## Mg3La3Sc3CdIn2 (space group #44)
r2SCAN+SOC results
remark: doubtful: it includes the strain energy of another functional's geometry
mixing energy relative to MgLaScIn and MgLaScCd in the F-43m structure: -3.084 meV per atom